Relaxed structures from a DFT study of these cases:
- a 2-atom Pt cluster on β-Si3N4(10-10) with 4.5 NH2 and 4.5 NH per nm²
- a single Pt adatom on β-Si3N4(10-10) with 4.5 NH2 and 4.5 NH per nm²
- a 3-atom Pt cluster on β-Si3N4(10-10) with 4.5 NH2 and 4.5 NH per nm²
- a 4-atom Pt cluster on β-Si3N4(10-10) with 4.5 NH2 and 4.5 NH per nm²
- a 5-atom Pt cluster on β-Si3N4(10-10) with 4.5 NH2 and 4.5 NH per nm²
- a 6-atom Pt cluster on β-Si3N4(10-10) with 4.5 NH2 and 4.5 NH per nm²

They can include metastable forms and reference structures, such as a clean host or a free molecule. Learned potentials proposed many of the starting structures, and made any amorphous part.

A slab (H30N54Pt4Si36), relaxed in PBEsol with the first 48 atoms held:
124
Lattice="11.5584 0 0 -1.5723 11.451 0 0 0 27.6" pbc="T T F"
H 10.956 0.417 2
H 8.768 2.326 2
H 6.58 4.234 2
H 4.391 6.142 2
H 2.203 8.051 2
H 0.014 9.96 2
H 4.838 0.961 3.159
H 2.649 2.87 3.159
H 0.461 4.778 3.159
H 9.831 6.686 3.159
H 7.642 8.595 3.159
H 5.454 10.504 3.159
Si 10.872 0.317 3.477
Si 8.683 2.225 3.477
Si 6.495 4.134 3.477
Si 4.306 6.042 3.477
Si 2.118 7.951 3.477
Si -0.071 9.859 3.477
N 5.232 0.477 3.956
N 9.247 0.663 3.975
N 3.044 2.386 3.956
N 7.058 2.571 3.975
N 0.855 4.294 3.956
N 4.87 4.48 3.975
N 10.225 6.203 3.956
N 2.681 6.388 3.975
N 8.037 8.111 3.956
N 0.493 8.297 3.975
N 5.848 10.02 3.956
N 9.863 10.205 3.975
N 0.355 1.511 4.179
N 9.725 3.42 4.179
N 7.536 5.328 4.179
N 5.348 7.237 4.179
N 3.159 9.145 4.179
N 0.971 11.054 4.179
Si 1.998 1.186 4.629
Si -0.19 3.095 4.629
Si 9.18 5.004 4.629
Si 6.991 6.912 4.629
Si 4.803 8.82 4.629
Si 2.614 10.729 4.629
Si 6.138 1.516 4.997
Si 3.95 3.425 4.997
Si 1.761 5.333 4.997
Si -0.427 7.242 4.997
Si 8.943 9.15 4.997
Si 6.754 11.059 4.997
N 2.867 4.412 5.948
N 0.682 6.315 5.949
N 10.067 8.244 5.942
N 7.872 10.145 5.95
N 7.258 0.61 5.959
N 5.071 2.511 5.955
N 2.122 1.27 6.369
N -0.066 3.181 6.366
N 9.302 5.088 6.369
N 7.103 7.003 6.359
N 4.93 8.909 6.366
N 2.742 10.815 6.366
Si 3.257 0.363 7.327
Si 1.065 2.275 7.326
Si 10.431 4.167 7.321
Si 8.204 6.075 7.303
Si 6.049 7.996 7.338
Si 3.866 9.899 7.329
Si 7.386 0.737 7.694
Si 5.202 2.654 7.69
Si 3.007 4.562 7.676
Si 0.848 6.48 7.667
Si 10.211 8.397 7.667
Si 7.997 10.263 7.682
N 4.637 4.232 8.129
N 2.465 6.145 8.15
N 0.287 8.057 8.113
N 9.657 9.969 8.133
N 9.027 0.393 8.164
N 6.845 2.317 8.204
N 4.163 1.434 8.326
N 1.949 3.362 8.315
N -0.255 5.296 8.31
N 9.246 7.081 8.315
N 7.011 9.024 8.325
N 4.78 10.968 8.329
N 0.16 1.249 8.412
N 9.547 3.154 8.431
N 7.314 5.045 8.362
N 5.156 6.963 8.406
N 2.979 8.881 8.424
N 0.792 10.78 8.417
H 10.034 6.369 8.504
Si -0.842 11.127 8.848
Si 10.071 1.567 8.879
Si 7.91 3.521 8.891
Si 5.693 5.383 8.896
Si 3.535 7.297 8.907
Si 1.343 9.19 8.894
H 4.524 0.982 9.168
H 2.225 2.987 9.223
H 7.355 8.593 9.223
H 5.133 10.517 9.176
H -0.104 5.004 9.28
Pt 8.914 7.365 10.362
N 9.847 1.395 10.592
N 5.614 5.035 10.572
N 3.478 7.003 10.603
N 1.206 8.886 10.575
N 7.849 3.445 10.675
N -0.882 11.092 10.657
H 6.845 3.467 10.947
H 0.262 0.519 10.985
H 9.743 0.451 10.991
H 8.325 2.568 10.968
H 4.698 5.264 10.975
H 2.571 7.256 11.013
H 0.244 8.758 10.98
H 0.09 11.041 10.994
H 6.39 5.466 11.131
H 4.236 7.42 11.147
H 10.301 2.044 11.24
H 1.826 9.354 11.235
Pt 8.565 5.207 11.521
Pt 9.713 9.437 11.466
Pt 8.862 7.419 12.785

A slab (H30N54Pt4Si36), relaxed in rev-vdW-DF2 with the first 48 atoms held:
124
Lattice="11.5584 0 0 -1.5723 11.451 0 0 0 27.6" pbc="T T F"
H 10.956 0.417 2
H 8.768 2.326 2
H 6.58 4.234 2
H 4.391 6.142 2
H 2.203 8.051 2
H 0.014 9.96 2
H 4.838 0.961 3.159
H 2.649 2.87 3.159
H 0.461 4.778 3.159
H 9.831 6.686 3.159
H 7.642 8.595 3.159
H 5.454 10.504 3.159
Si 10.872 0.317 3.477
Si 8.683 2.225 3.477
Si 6.495 4.134 3.477
Si 4.306 6.042 3.477
Si 2.118 7.951 3.477
Si -0.071 9.859 3.477
N 5.232 0.477 3.956
N 9.247 0.663 3.975
N 3.044 2.386 3.956
N 7.058 2.571 3.975
N 0.855 4.294 3.956
N 4.87 4.48 3.975
N 10.225 6.203 3.956
N 2.681 6.388 3.975
N 8.037 8.111 3.956
N 0.493 8.297 3.975
N 5.848 10.02 3.956
N 9.863 10.205 3.975
N 0.355 1.511 4.179
N 9.725 3.42 4.179
N 7.536 5.328 4.179
N 5.348 7.237 4.179
N 3.159 9.145 4.179
N 0.971 11.054 4.179
Si 1.998 1.186 4.629
Si -0.19 3.095 4.629
Si 9.18 5.004 4.629
Si 6.991 6.912 4.629
Si 4.803 8.82 4.629
Si 2.614 10.729 4.629
Si 6.138 1.516 4.997
Si 3.95 3.425 4.997
Si 1.761 5.333 4.997
Si -0.427 7.242 4.997
Si 8.943 9.15 4.997
Si 6.754 11.059 4.997
N 10.064 8.242 5.947
N 7.257 0.607 5.962
N 5.069 2.508 5.959
N 2.866 4.41 5.952
N 0.682 6.315 5.953
N 7.872 10.144 5.953
N 2.118 1.271 6.371
N -0.073 3.179 6.369
N 9.299 5.09 6.376
N 7.101 7.001 6.365
N 4.924 8.906 6.37
N 2.737 10.813 6.369
Si 3.257 0.366 7.332
Si 1.066 2.279 7.331
Si 10.433 4.171 7.331
Si 8.204 6.079 7.315
Si 6.048 7.998 7.345
Si 3.865 9.902 7.337
Si 7.392 0.743 7.699
Si 5.208 2.661 7.696
Si 3.014 4.571 7.683
Si 0.851 6.482 7.676
Si 10.215 8.408 7.673
Si 8.006 10.274 7.688
N 4.649 4.244 8.129
N 0.291 8.063 8.12
N 9.666 9.979 8.149
N 9.038 0.406 8.163
N 6.854 2.326 8.205
N 2.474 6.157 8.157
N 4.162 1.445 8.322
N 1.952 3.372 8.314
N -0.241 5.291 8.318
N 9.236 7.099 8.337
N 7.016 9.032 8.318
N 4.786 10.973 8.326
N 0.168 1.262 8.433
N 7.324 5.056 8.393
N 5.165 6.976 8.435
N 2.984 8.891 8.447
N 0.799 10.79 8.437
N 9.553 3.164 8.454
H 10 6.4 8.565
Si 10.077 1.575 8.898
Si 7.915 3.523 8.91
Si 5.698 5.389 8.915
Si 3.539 7.307 8.931
Si 1.345 9.196 8.91
Si -0.835 11.141 8.87
H 4.402 1.082 9.244
H 5.032 10.6 9.243
H 2.123 3.072 9.273
H -0.107 5.012 9.293
H 7.286 8.653 9.251
Pt 8.89 7.369 10.425
N 9.846 1.378 10.607
N 5.592 5.016 10.589
N 3.475 7.003 10.628
N 1.197 8.883 10.589
N 7.845 3.424 10.697
N -0.868 11.105 10.685
H 9.738 0.434 10.999
H 0.307 0.537 11.024
H 8.306 2.548 10.994
H 6.849 3.436 10.977
H 4.661 5.184 10.978
H 0.252 8.726 10.999
H 0.1 11.031 11.023
H 2.574 7.221 11.057
H 6.319 5.463 11.183
H 4.237 7.39 11.188
H 10.29 2.017 11.269
H 1.821 9.33 11.26
Pt 9.682 9.462 11.549
Pt 8.587 5.182 11.593
Pt 8.807 7.425 12.869

A slab (H30N54Pt5Si36), relaxed in r2SCAN+rVV10 with the first 48 atoms held:
125
Lattice="11.5584 0 0 -1.5723 11.451 0 0 0 27.6" pbc="T T F"
H 10.956 0.417 2
H 8.768 2.326 2
H 6.58 4.234 2
H 4.391 6.142 2
H 2.203 8.051 2
H 0.014 9.96 2
H 4.838 0.961 3.159
H 2.649 2.87 3.159
H 0.461 4.778 3.159
H 9.831 6.686 3.159
H 7.642 8.595 3.159
H 5.454 10.504 3.159
Si 10.872 0.317 3.477
Si 8.683 2.225 3.477
Si 6.495 4.134 3.477
Si 4.306 6.042 3.477
Si 2.118 7.951 3.477
Si -0.071 9.859 3.477
N 5.232 0.477 3.956
N 9.247 0.663 3.975
N 3.044 2.386 3.956
N 7.058 2.571 3.975
N 0.855 4.294 3.956
N 4.87 4.48 3.975
N 10.225 6.203 3.956
N 2.681 6.388 3.975
N 8.037 8.111 3.956
N 0.493 8.297 3.975
N 5.848 10.02 3.956
N 9.863 10.205 3.975
N 0.355 1.511 4.179
N 9.725 3.42 4.179
N 7.536 5.328 4.179
N 5.348 7.237 4.179
N 3.159 9.145 4.179
N 0.971 11.054 4.179
Si 1.998 1.186 4.629
Si -0.19 3.095 4.629
Si 9.18 5.004 4.629
Si 6.991 6.912 4.629
Si 4.803 8.82 4.629
Si 2.614 10.729 4.629
Si 6.138 1.516 4.997
Si 3.95 3.425 4.997
Si 1.761 5.333 4.997
Si -0.427 7.242 4.997
Si 8.943 9.15 4.997
Si 6.754 11.059 4.997
N 7.245 0.595 5.93
N 10.065 8.235 5.924
N 7.854 10.115 5.931
N 5.064 2.507 5.954
N 2.88 4.428 5.964
N 0.695 6.326 5.957
N 2.088 1.263 6.368
N -0.088 3.163 6.367
N 9.305 5.084 6.362
N 7.133 7.032 6.361
N 4.911 8.912 6.355
N 2.704 10.818 6.352
Si 3.216 0.35 7.323
Si 1.028 2.251 7.338
Si 10.408 4.147 7.326
Si 8.204 6.052 7.29
Si 6.028 7.983 7.3
Si 3.839 9.915 7.3
Si 7.376 0.725 7.65
Si 10.214 8.398 7.627
Si 8.005 10.284 7.642
Si 5.187 2.625 7.687
Si 3.007 4.552 7.705
Si 0.831 6.457 7.688
N 9.034 0.411 8.035
N 0.256 8.035 8.128
N 9.648 9.963 8.054
N 6.825 2.281 8.175
N 4.636 4.194 8.194
N 2.454 6.135 8.24
N 4.137 1.418 8.299
N 1.933 3.35 8.3
N 7.309 5.023 8.327
N -0.256 5.26 8.309
N 5.112 6.939 8.305
N 9.208 7.107 8.288
N 7 9.015 8.337
N 4.786 10.959 8.253
N 9.509 3.139 8.422
N 2.919 8.901 8.36
N 0.756 10.796 8.434
N 0.139 1.245 8.463
H 9.865 6.479 8.767
Si 10.029 1.543 8.866
Si 7.857 3.479 8.875
Si 5.691 5.405 8.859
Si 3.538 7.369 8.865
Si 1.295 9.206 8.87
Si -0.894 11.095 8.886
H 6.404 9.413 9.098
H 4.343 1.079 9.229
H 2.119 3.031 9.241
H 0.012 4.882 9.209
H 4.863 10.761 9.267
Pt 8.077 7.856 9.87
N 1.185 8.86 10.549
N -1.163 10.825 10.549
N 9.685 1.236 10.585
N 7.733 3.369 10.577
N 5.484 5.387 10.564
N 3.66 7.541 10.62
H 9.759 10.084 10.838
H 0.267 8.624 10.906
Pt 4.923 9.268 10.928
H 9.283 2.058 11.035
H 7.149 2.683 11.03
H 5.47 4.476 10.998
H 4.156 6.743 11.022
H 10.536 0.94 11.067
H 6.153 5.982 11.061
H 2.747 7.667 11.051
H 7.904 4.187 11.153
H 1.67 9.465 11.202
Pt 6.973 10.837 11.156
H -0.455 11 11.244
Pt 8.965 6.987 12.017
Pt 7.01 8.501 11.979

A slab (H30N54Pt5Si36), relaxed in r2SCAN+rVV10 with the first 48 atoms held:
125
Lattice="11.5584 0 0 -1.5723 11.451 0 0 0 27.6" pbc="T T F"
H 10.956 0.417 2
H 8.768 2.326 2
H 6.58 4.234 2
H 4.391 6.142 2
H 2.203 8.051 2
H 0.014 9.96 2
H 4.838 0.961 3.159
H 2.649 2.87 3.159
H 0.461 4.778 3.159
H 9.831 6.686 3.159
H 7.642 8.595 3.159
H 5.454 10.504 3.159
Si 10.872 0.317 3.477
Si 8.683 2.225 3.477
Si 6.495 4.134 3.477
Si 4.306 6.042 3.477
Si 2.118 7.951 3.477
Si -0.071 9.859 3.477
N 5.232 0.477 3.956
N 9.247 0.663 3.975
N 3.044 2.386 3.956
N 7.058 2.571 3.975
N 0.855 4.294 3.956
N 4.87 4.48 3.975
N 10.225 6.203 3.956
N 2.681 6.388 3.975
N 8.037 8.111 3.956
N 0.493 8.297 3.975
N 5.848 10.02 3.956
N 9.863 10.205 3.975
N 0.355 1.511 4.179
N 9.725 3.42 4.179
N 7.536 5.328 4.179
N 5.348 7.237 4.179
N 3.159 9.145 4.179
N 0.971 11.054 4.179
Si 1.998 1.186 4.629
Si -0.19 3.095 4.629
Si 9.18 5.004 4.629
Si 6.991 6.912 4.629
Si 4.803 8.82 4.629
Si 2.614 10.729 4.629
Si 6.138 1.516 4.997
Si 3.95 3.425 4.997
Si 1.761 5.333 4.997
Si -0.427 7.242 4.997
Si 8.943 9.15 4.997
Si 6.754 11.059 4.997
N 7.243 0.599 5.946
N 10.061 8.227 5.933
N 7.866 10.138 5.944
N 5.065 2.515 5.957
N 2.889 4.419 5.958
N 0.696 6.315 5.952
N 9.291 5.085 6.349
N 7.125 7.017 6.337
N 4.914 8.94 6.344
N 2.104 1.28 6.372
N -0.086 3.184 6.367
N 2.722 10.827 6.362
Si 3.238 0.367 7.323
Si 1.049 2.284 7.322
Si 10.418 4.194 7.319
Si 8.256 6.116 7.293
Si 6.064 8.028 7.264
Si 3.866 9.932 7.313
Si 7.376 0.73 7.671
Si 5.194 2.639 7.685
Si 3.008 4.556 7.687
Si 0.8 6.447 7.684
Si 10.181 8.353 7.656
Si 7.993 10.267 7.678
N 9.028 0.426 8.092
N 0.27 8.036 8.12
N 9.665 9.957 8.074
N 6.828 2.311 8.162
N 4.645 4.215 8.215
N 2.447 6.126 8.19
N 5.102 6.936 8.201
N 4.156 1.432 8.294
N 1.964 3.353 8.289
N 7.338 5.061 8.33
N -0.234 5.247 8.319
N 9.152 7.163 8.271
N 6.951 9.068 8.269
N 4.774 10.979 8.314
N 0.159 1.266 8.441
N 9.517 3.165 8.403
N 2.949 8.9 8.382
N 0.777 10.797 8.433
Si 10.059 1.579 8.819
Si 7.879 3.498 8.838
Si 5.728 5.445 8.752
Si 3.532 7.335 8.768
Si -0.883 11.116 8.807
Si 1.303 9.195 8.852
H 4.325 1.12 9.239
H -0.677 5.49 9.211
H 5.035 10.612 9.229
H 1.676 3.431 9.253
H 9.187 6.994 9.302
H 7.001 8.841 9.267
N 5.78 5.606 10.547
N 1.116 8.894 10.54
N 9.909 1.327 10.577
N 7.784 3.299 10.555
N 3.635 7.299 10.556
N -1.146 10.893 10.562
H 9.028 1.751 10.886
H 6.699 5.326 10.883
H 2.961 7.975 10.917
H 0.415 8.226 10.869
H -0.735 10.011 10.867
H 6.933 2.976 10.99
H 3.355 6.416 10.975
Pt 8.342 10.664 11.02
H 0.848 0.164 11.142
H 10.633 1.806 11.108
H 8.275 3.975 11.139
H 5.102 5.075 11.086
Pt 5.707 7.689 11.086
H 1.442 9.508 11.271
Pt 9.777 6.598 11.422
Pt 8.06 8.263 11.647
Pt 6.131 9.985 11.927

A slab (H30N54Pt5Si36), relaxed in r2SCAN+rVV10 with the first 48 atoms held:
125
Lattice="11.5584 0 0 -1.5723 11.451 0 0 0 27.6" pbc="T T F"
H 10.956 0.417 2
H 8.768 2.326 2
H 6.58 4.234 2
H 4.391 6.142 2
H 2.203 8.051 2
H 0.014 9.96 2
H 4.838 0.961 3.159
H 2.649 2.87 3.159
H 0.461 4.778 3.159
H 9.831 6.686 3.159
H 7.642 8.595 3.159
H 5.454 10.504 3.159
Si 10.872 0.317 3.477
Si 8.683 2.225 3.477
Si 6.495 4.134 3.477
Si 4.306 6.042 3.477
Si 2.118 7.951 3.477
Si -0.071 9.859 3.477
N 5.232 0.477 3.956
N 9.247 0.663 3.975
N 3.044 2.386 3.956
N 7.058 2.571 3.975
N 0.855 4.294 3.956
N 4.87 4.48 3.975
N 10.225 6.203 3.956
N 2.681 6.388 3.975
N 8.037 8.111 3.956
N 0.493 8.297 3.975
N 5.848 10.02 3.956
N 9.863 10.205 3.975
N 0.355 1.511 4.179
N 9.725 3.42 4.179
N 7.536 5.328 4.179
N 5.348 7.237 4.179
N 3.159 9.145 4.179
N 0.971 11.054 4.179
Si 1.998 1.186 4.629
Si -0.19 3.095 4.629
Si 9.18 5.004 4.629
Si 6.991 6.912 4.629
Si 4.803 8.82 4.629
Si 2.614 10.729 4.629
Si 6.138 1.516 4.997
Si 3.95 3.425 4.997
Si 1.761 5.333 4.997
Si -0.427 7.242 4.997
Si 8.943 9.15 4.997
Si 6.754 11.059 4.997
N 7.25 0.593 5.942
N 5.07 2.508 5.913
N 2.869 4.404 5.942
N 0.681 6.321 5.944
N 10.057 8.235 5.955
N 7.868 10.145 5.952
N 2.751 10.826 6.349
N 2.141 1.324 6.364
N -0.084 3.188 6.361
N 9.271 5.076 6.366
N 7.095 6.976 6.37
N 4.928 8.893 6.364
Si 3.213 0.333 7.279
Si 1.029 2.26 7.315
Si 10.405 4.173 7.327
Si 8.221 6.068 7.335
Si 6.054 7.986 7.327
Si 3.861 9.896 7.3
Si 5.228 2.663 7.611
Si 7.399 0.734 7.66
Si 3.018 4.574 7.66
Si 0.801 6.454 7.673
Si 10.178 8.372 7.692
Si 8.004 10.286 7.686
N 4.678 4.237 8.02
N 6.834 2.314 8.092
N 2.467 6.155 8.082
N 9.01 0.41 8.171
N 0.254 8.02 8.181
N 9.627 9.948 8.175
N 0.125 1.227 8.335
N 4.224 1.376 8.265
N -0.196 5.215 8.289
N 9.134 7.151 8.301
N 6.941 9.08 8.302
N 0.746 10.743 8.293
N 4.748 10.994 8.297
N 9.505 3.157 8.406
N 1.992 3.321 8.351
N 5.166 6.964 8.444
N 2.957 8.874 8.354
N 7.333 5.059 8.466
H 4.873 0.749 8.757
Si 3.51 7.307 8.819
Si 1.322 9.211 8.847
Si 10.085 1.582 8.887
Si 7.871 3.453 8.881
Si 5.671 5.364 8.853
Si -0.846 11.13 8.876
H 1.418 3.74 9.096
H 9.335 6.831 9.239
H 7.204 8.717 9.208
H 5.043 10.597 9.181
H -0.14 5.055 9.313
Pt 3.126 2.173 9.845
N 7.639 3.09 10.535
N 10.119 1.356 10.586
N 5.29 5.067 10.571
N 3.394 7.195 10.574
N 1.34 9.054 10.565
N -0.821 10.905 10.568
H 5.417 4.082 10.808
H 6.856 2.53 10.856
H 2.557 7.719 10.89
H 10.874 1.863 11.044
H 0.406 9.066 10.96
H 1.825 9.838 11.009
H 9.862 11.156 11.013
H -0.064 11.418 11.025
H 9.247 1.568 11.052
Pt 3.153 5.188 11.062
H 4.199 7.593 11.051
H 5.849 5.591 11.241
H 8.092 3.584 11.288
Pt 0.744 4.921 11.569
Pt 4.108 1.254 11.908
Pt 2.305 3.015 11.995

A slab (H30N54Pt5Si36), relaxed in r2SCAN+rVV10 with the first 48 atoms held:
125
Lattice="11.5584 0 0 -1.5723 11.451 0 0 0 27.6" pbc="T T F"
H 10.956 0.417 2
H 8.768 2.326 2
H 6.58 4.234 2
H 4.391 6.142 2
H 2.203 8.051 2
H 0.014 9.96 2
H 4.838 0.961 3.159
H 2.649 2.87 3.159
H 0.461 4.778 3.159
H 9.831 6.686 3.159
H 7.642 8.595 3.159
H 5.454 10.504 3.159
Si 10.872 0.317 3.477
Si 8.683 2.225 3.477
Si 6.495 4.134 3.477
Si 4.306 6.042 3.477
Si 2.118 7.951 3.477
Si -0.071 9.859 3.477
N 5.232 0.477 3.956
N 9.247 0.663 3.975
N 3.044 2.386 3.956
N 7.058 2.571 3.975
N 0.855 4.294 3.956
N 4.87 4.48 3.975
N 10.225 6.203 3.956
N 2.681 6.388 3.975
N 8.037 8.111 3.956
N 0.493 8.297 3.975
N 5.848 10.02 3.956
N 9.863 10.205 3.975
N 0.355 1.511 4.179
N 9.725 3.42 4.179
N 7.536 5.328 4.179
N 5.348 7.237 4.179
N 3.159 9.145 4.179
N 0.971 11.054 4.179
Si 1.998 1.186 4.629
Si -0.19 3.095 4.629
Si 9.18 5.004 4.629
Si 6.991 6.912 4.629
Si 4.803 8.82 4.629
Si 2.614 10.729 4.629
Si 6.138 1.516 4.997
Si 3.95 3.425 4.997
Si 1.761 5.333 4.997
Si -0.427 7.242 4.997
Si 8.943 9.15 4.997
Si 6.754 11.059 4.997
N 0.693 6.325 5.923
N 10.044 8.208 5.931
N 7.864 10.137 5.927
N 7.251 0.599 5.952
N 5.07 2.52 5.964
N 2.883 4.417 5.956
N 2.101 1.26 6.368
N -0.065 3.181 6.364
N 9.322 5.126 6.364
N 7.1 7.006 6.356
N 4.893 8.91 6.353
N 2.707 10.809 6.368
Si 3.223 0.35 7.335
Si 1.04 2.246 7.326
Si 10.394 4.148 7.296
Si 8.217 6.078 7.301
Si 6.031 8.011 7.301
Si 3.839 9.9 7.322
Si 0.846 6.491 7.626
Si 10.198 8.381 7.641
Si 7.997 10.27 7.646
Si 7.381 0.723 7.685
Si 5.202 2.649 7.704
Si 3.024 4.553 7.684
N 0.285 8.06 8.043
N 9.657 9.959 8.036
N 9.024 0.381 8.145
N 2.45 6.133 8.119
N 6.833 2.294 8.19
N 4.646 4.231 8.233
N 4.127 1.448 8.298
N 9.502 3.123 8.34
N 1.936 3.359 8.308
N 7.301 5.038 8.309
N -0.161 5.206 8.294
N 9.191 7.114 8.339
N 6.981 9.053 8.251
N 4.759 10.967 8.295
N 0.14 1.24 8.424
N 5.11 6.998 8.364
N 2.947 8.893 8.429
N 0.758 10.793 8.454
H 0.5 4.574 8.764
Si 10.04 1.572 8.873
Si 7.881 3.506 8.868
Si 5.727 5.464 8.869
Si 3.485 7.303 8.867
Si 1.297 9.194 8.875
Si -0.909 11.1 8.859
H 8.588 7.514 9.093
H 4.303 1.136 9.244
H 2.207 2.977 9.206
H 4.939 10.651 9.239
H 7.049 8.86 9.267
Pt 10.282 5.984 9.876
N 3.355 6.958 10.545
N 1.009 8.931 10.542
N 9.801 1.459 10.556
N 7.673 3.51 10.573
N 5.827 5.621 10.623
N -1.229 10.802 10.582
H 0.421 8.145 10.815
H 2.439 6.697 10.891
Pt 7.089 7.359 10.94
H 9.574 0.589 11.016
H 7.802 2.604 11.003
H 8.308 4.17 11.034
H 6.309 4.816 11.03
H 4.908 5.756 11.041
H -0.402 10.339 10.982
H 0.138 0.195 11.108
Pt 9.053 9.018 11.148
H 10.101 2.191 11.188
H 3.824 7.565 11.207
H 1.722 9.11 11.232
Pt 9.22 6.69 11.966
Pt -0.377 5.191 12.051

A slab (H30N54Pt5Si36), relaxed in PBEsol with the first 48 atoms held:
125
Lattice="11.5584 0 0 -1.5723 11.451 0 0 0 27.6" pbc="T T F"
H 10.956 0.417 2
H 8.768 2.326 2
H 6.58 4.234 2
H 4.391 6.142 2
H 2.203 8.051 2
H 0.014 9.96 2
H 4.838 0.961 3.159
H 2.649 2.87 3.159
H 0.461 4.778 3.159
H 9.831 6.686 3.159
H 7.642 8.595 3.159
H 5.454 10.504 3.159
Si 10.872 0.317 3.477
Si 8.683 2.225 3.477
Si 6.495 4.134 3.477
Si 4.306 6.042 3.477
Si 2.118 7.951 3.477
Si -0.071 9.859 3.477
N 5.232 0.477 3.956
N 9.247 0.663 3.975
N 3.044 2.386 3.956
N 7.058 2.571 3.975
N 0.855 4.294 3.956
N 4.87 4.48 3.975
N 10.225 6.203 3.956
N 2.681 6.388 3.975
N 8.037 8.111 3.956
N 0.493 8.297 3.975
N 5.848 10.02 3.956
N 9.863 10.205 3.975
N 0.355 1.511 4.179
N 9.725 3.42 4.179
N 7.536 5.328 4.179
N 5.348 7.237 4.179
N 3.159 9.145 4.179
N 0.971 11.054 4.179
Si 1.998 1.186 4.629
Si -0.19 3.095 4.629
Si 9.18 5.004 4.629
Si 6.991 6.912 4.629
Si 4.803 8.82 4.629
Si 2.614 10.729 4.629
Si 6.138 1.516 4.997
Si 3.95 3.425 4.997
Si 1.761 5.333 4.997
Si -0.427 7.242 4.997
Si 8.943 9.15 4.997
Si 6.754 11.059 4.997
N 10.064 8.23 5.938
N 7.245 0.603 5.954
N 5.07 2.522 5.964
N 2.891 4.422 5.965
N 0.698 6.317 5.959
N 7.867 10.139 5.953
N 7.133 7.022 6.341
N 4.92 8.947 6.349
N 2.111 1.28 6.378
N -0.077 3.19 6.373
N 9.298 5.089 6.354
N 2.726 10.829 6.369
Si 3.25 0.377 7.338
Si 1.062 2.295 7.333
Si 10.433 4.208 7.333
Si 8.273 6.131 7.303
Si 6.08 8.043 7.272
Si 3.879 9.944 7.326
Si 7.385 0.741 7.682
Si 5.202 2.649 7.699
Si 3.02 4.571 7.696
Si 0.81 6.457 7.695
Si 10.192 8.362 7.665
Si 8.002 10.275 7.695
N 9.041 0.442 8.096
N 0.284 8.051 8.13
N 9.681 9.973 8.076
N 6.838 2.323 8.186
N 4.657 4.229 8.231
N 2.461 6.143 8.203
N 5.115 6.949 8.213
N 4.169 1.437 8.325
N 1.981 3.361 8.303
N -0.226 5.26 8.347
N 9.163 7.175 8.295
N 6.957 9.079 8.295
N 4.78 10.993 8.343
N 9.534 3.177 8.427
N 7.355 5.075 8.353
N 2.964 8.919 8.414
N 0.179 1.284 8.472
N 0.794 10.812 8.468
Si 10.073 1.587 8.844
Si 5.743 5.46 8.772
Si 3.548 7.35 8.793
Si -0.873 11.127 8.832
Si 7.895 3.512 8.864
Si 1.313 9.204 8.881
H 4.471 1.019 9.205
H -0.688 5.522 9.241
H 5.08 10.592 9.246
H 1.766 3.362 9.297
H 9.208 7.001 9.345
H 7.017 8.834 9.307
N 9.905 1.332 10.609
N 7.826 3.321 10.595
N 5.793 5.634 10.578
N 3.65 7.312 10.59
N 1.117 8.875 10.573
N -1.149 10.891 10.593
H 9.017 1.794 10.899
H 6.728 5.349 10.905
H 2.942 7.988 10.932
H 0.391 8.2 10.881
H -0.725 9.996 10.887
H 6.963 3.022 11.045
H 3.365 6.416 11.005
Pt 8.354 10.687 11.007
H 10.639 1.814 11.142
H 5.111 5.09 11.12
Pt 5.702 7.694 11.087
H 0.851 0.167 11.18
H 8.326 4.034 11.151
H 1.425 9.495 11.321
Pt 9.793 6.614 11.402
Pt 8.067 8.276 11.609
Pt 6.161 9.979 11.934
